## orthorhombic CoPt₂Cu [Cmmm, #65]
HSE06 results
theoretical E_gap: 0.0 eV

## Tl2ScNpS4 [P2/m]
r²SCAN+rVV10 results
theoretical E_gap: 0.4 eV

## monoclinic CeNiSb₂ [P2₁/m, #11]
HSE06 results
theoretical E_gap: 0.0 eV

## triclinic Fe₃Cr₂Ti(PO₄)₆ [P1, #1]
HSE06 results
theoretical E_gap: 1.5 eV

## monoclinic BaW(PO₄)₂ [C2/m, #12]
HSE06 results
theoretical E_gap: 1.8 eV

## RaAl2Cl8 [P2/c]
r²SCAN+rVV10 results
theoretical E_gap: 6.1 eV

## monoclinic Ag₂RhF₆ [P2₁/c, #14]
HSE06 results
theoretical E_gap: 0.7 eV

## K4IrO5 [I4]
HSE06 results
theoretical E_gap: 2.4 eV

## triclinic MgFeV(P₂O₇)₂ [P1, #1]
HSE06 results
theoretical E_gap: 3.0 eV

## monoclinic LaAuGa₄ [P2₁/m, #11]
r²SCAN results
theoretical E_gap: 0.0 eV

## monoclinic C₁₀H₆Cl₄O₂P₂ [P2₁, #4]
HSE06 results
theoretical E_gap: 3.6 eV

## C16H11F3O [P-1]
HSE06 results
theoretical E_gap: 3.4 eV

## triclinic Mn₃O₄F₂ [P-1, #2]
HSE06 results
theoretical E_gap: 1.3 eV

## monoclinic MgZnS₂ [Cm, #8]
HSE06 results
theoretical E_gap: 3.8 eV

## YbH2 [P63/mmc]
HSE06 results
theoretical E_gap: 0.1 eV

## monoclinic Na₂Ce(CO₃)(PO₄) [P2₁/m, #11]
r²SCAN+U results
theoretical E_gap: 2.0 eV